When wurtzite ZnTe (+3.38% shear strain between [0001] and [1-100]) is calculated with BEEF-vdW, the strain-induced change in total energy is 1.864 meV atom⁻¹ and the stress in shear is 0.580 GPa.
We ran r2SCAN+D3(BJ)-ATM on AgIrS2 in P-3m1 and found that its CBM effective mass is 0.28 m_e.
When GaNiBa in P63/mmc, no. 194 is calculated with DFT-PBEsol (remark: without LO-TO splitting), the highest Γ-point phonon frequency is 208 cm⁻¹.
When KCs2At3 in P-3m1, no. 164 is calculated with r2SCAN+SOC, the hole conductivity effective mass (directional harmonic mean) is 0.786 m_e.